Compound  System  Functional  Remark  Result
a-HfO2 (6.7 OH/nm²)  reaction Hf(NMe2)4 → HfC8H24N4(H)* (in which the surface's O-H bond parts, with what it took from the surface in brackets; Hf(NMe2)4 = tetrakis(dimethylamido)hafnium) at a full inhibitor layer of CF3C2H4SH (bound by CF3C2H4SH + OH* → C3H4SF3* + H2O; 3.3 per nm²), supercell area of 1.19 nm²  rev-vdW-DF2//r²SCAN+rVV10  not checked against measurements; from a constrained structure, not a true saddle; one patch of a glass that a learned potential made  TS energy relative to separated reactants -0.31 eV; transition-state energy relative to the adsorbed state 0.38 eV
TiN(111), with a full layer of O in the places of the next N, and H on one O in three, carrying the product of O-H* + CoCp(CO)2 → O-Co(CO)2* + CpH  reaction Co(CO)2* + H2 → Co(CO)(H2)* + CO, supercell area of 0.93 nm²  r²SCAN+rVV10  not checked against measurements; the precursor's own reaction is doubtful  TS energy relative to separated reactants 1.23 eV; energy change of reaction from isolated reactants to adsorbed products 1.20 eV; ΔEr for non-interacting reactants going to non-interacting products 1.52 eV; byproduct desorption energy, E_des 0.32 eV
clean Ru(0001) surface  reaction [C3H5O]* + Ru(tmm)(CO)3 → [C3H5O]Ru(tmm)(CO)2* + CO (Ru(tmm)(CO)3 = tricarbonyl(trimethylenemethane)ruthenium) at a full inhibitor layer of acetone (bound by acetone → C3H5O* + ½ H2; 4.4 per nm²), supercell area of 1.57 nm²  rev-vdW-DF2//r²SCAN+rVV10  not checked against measurements; from a constrained structure, not a true saddle  TS energy relative to separated reactants 1.75 eV; transition-state energy relative to the adsorbed state 2.36 eV
bare Cu(111)  reaction C4H3S* + H2O → thiophene + OH* at a full inhibitor layer of thiophene (bound by thiophene → C4H3S* + ½ H2; 4.7 per nm²), 1.48 nm² cell, gas at 10 Pa  transition-state theory on r²SCAN+rVV10  this method missed its lab check on layers' densities and losses; the reference surface relaxed to a lower form; the surface rearranged as it relaxed  EA (Arrhenius) for volatile product desorption at 250 °C 0.53 eV; log10 of the attempt frequency for desorption of the volatile product in s⁻¹ at 250 °C 15.8; log10 of the rate coefficient for desorption of the gaseous product in s⁻¹ at 250 °C 10.7
W(110), with half a layer of O in threefold hollows (2×1)  reaction RuCp2 → C10H9Ru* + H* (by C-H scission, on the surface's metal atoms; RuCp2 = bis(cyclopentadienyl)ruthenium), 1.13 nm² cell, gas at 10 Pa  transition-state theory on r²SCAN+rVV10  this method missed its lab check on sticking probabilities  activation energy for reaction out of the adsorbed state from the Arrhenius equation at 250 °C 0.51 eV; log10 of the prefactor of the reaction from the adsorbed state in s⁻¹ at 250 °C 12.1; log k (base 10, k in s⁻¹) for the surface reaction from the adsorbed state at 250 °C 7.2; log10 kr (reverse reaction, kr in s⁻¹) at 250 °C 3.7; log10 of the reactive sticking probability at 250 °C -2.3
(101) surface of α-cristobalite SiO2 at a coverage of 4.9 OCH3 nm⁻²  reaction Ru(tmm)(CO)3 → Ru(tmm)(CO)2* + CO (Ru(tmm)(CO)3 = tricarbonyl(trimethylenemethane)ruthenium), supercell area of 1.63 nm²  rev-vdW-DF2//r²SCAN+rVV10  not checked against measurements  energy change of reaction from isolated reactants to adsorbed products 1.19 eV; ΔEr for non-interacting reactants going to non-interacting products 1.29 eV; byproduct desorption energy, E_des 0.10 eV